| formula | space group | system | functional | remark | surface energy [J/m2] |
|---|---|---|---|---|---|
| CsCl-type LiAg(110) | Pm-3m | slab thickness = 8.8 Å | PBEsol | - | 0.7 |
| Al3Ag | Pm-3m | (111) surface, 9.3 Å film | PBE+D3 | doubtful: it includes the strain energy of another functional's geometry | 0.9 |